DFT results

Crystal & Symmetry & System & Functional & Remark & WF [eV] \\
\hline
NbW2S4Te2 & Cm & sheet, 2 layers & rVV10 & - & 5.45 \\
Sc₂Ag₂Al & Cmmm, no. 65 & (110) slab, 12.6 Å thick & DFT-PBEsol & - & 3.33 \\
MgFe4Rh5 & P4/mmm & (110) surface, 6.3 Å film & DFT (LDA) & - & 4.79 \\
Co2ZrGe2 & I4/mmm & (100) surface, 7.5 Å film & DFT-PBEsol & - & 4.52 \\
La₂NiSn₄ & Amm2, no. 38 & (010) slab, 11.3 Å thick & DFT-HSE06 & - & 3.73 \\
CaPt₂Ga₂ & P4/nmm, no. 129 & (100) slab, 6.1 Å thick & vdW-DF3-opt2 & - & 4.10 \\
CaSn₂ & - & (101̄0) surface slab, approx. thickness 12 Å, Ga instead of the outermost Sn & TASK & - & 3.76 \\
Nb₄Au & C2/m, no. 12 & (001) slab, 21.7 Å thick & DFT-r2SCAN & - & 3.62 \\
Fe₂Pt₂Ni₅ & C2/m, no. 12 & (001) slab, 12.5 Å thick & DFT-HSE06 & - & 4.76 \\
Sc4TiN5 & I4/mmm & (110) surface, 8.8 Å film & DFT-r2SCAN & - & 2.52 \\
WMoCr & P3m1 & (11-20) surface, 8.6 Å film & TASK & - & 4.40 \\
Pt₃B₂ & R3̄c, no. 167 & (101̄0) slab, 6.8 Å thick & DFT-HSE06 & - & 5.25 \\
Hf₃TaMn₄ & P4/mmm, no. 123 & (110) slab, 8.7 Å thick & DFT-r2SCAN & doubtful & 4.39 \\
SrCuZn₃ & Cmcm, no. 63 & (100) slab, 12.0 Å thick & DFT-HSE06 & - & 3.44 \\
PtTeSe₄ & - & Li dopant on a Pt site (LiPt) in a sheet, 25% Li doping & vdW-DF3-opt2 & doubtful & 5.58 \\
Pt₃Ag & R3̄m, no. 166 & (112̄0) slab, 6.9 Å thick & DFT-r2SCAN & - & 4.62 \\
niobium gallium carbide & R3̄m, no. 166 & (112̄0) slab, 6.2 Å thick & DFT-r2SCAN & - & 3.59 \\
Y4SeS2 & R-3m & (11-20) surface, 7.7 Å film & DFT-HSE06 & - & 2.75 \\
Ni2AgSn & Ama2 & (100) surface, 6.6 Å film & DFT-r2SCAN & - & 4.57 \\
Pt₈Ag & P3̄1m, no. 162 & (0001) slab, 6.8 Å thick & DFT-r2SCAN & - & 5.77 \\
BaCaAu₂As₂ & P3̄m1, no. 164 & (112̄0) slab, 6.7 Å thick & DFT-r2SCAN & - & 3.80 \\
B2 PtAl & - & (110) slab, 8.6 Å thick & DFT-PBEsol & - & 4.78 \\
SrRuIrSi₂ & I4̄m2, no. 119 & (100) slab, 8.3 Å thick & MVS & - & 3.96 \\
AgCuF₃ & Pnma, no. 62 & (001) slab, 8.3 Å thick & DFT-PBEsol & - & 6.35 \\
YGe₃ & Cmcm, no. 63 & (100) slab, 10.0 Å thick & DFT-r2SCAN & - & 4.22 \\
CaPdNiP₂ & - & (100) surface slab, roughly 8 angstroms thick & vdW-DF2 & - & 4.25 \\
AgSbGa₂S₅ & P3m1, no. 156 & two-dimensional crystal, 2-layer slab & rev-vdW-DF2 & doubtful & 4.21 \\
PtAg₃ & C2/m, no. 12 & (010) slab, 7.1 Å thick & r2SCAN+SOC & - & 4.36 \\
LaRhGeO & P4/nmm, no. 129 & (100) slab, 6.2 Å thick & WC & - & 3.32 \\
Ta3Mo & - & (001) film, about 11 Å thick ({332} on the underlying cubic axes), with W for the outermost Ta & DFT-PBEsol & - & 4.34 \\
ZrSb & Cmcm, no. 63 & (010) slab, 15.6 Å thick & DFT (LDA) & - & 4.78 \\
Zr₅In & Cmmm, no. 65 & (010) slab, 6.8 Å thick & DFT-r2SCAN & - & 3.84 \\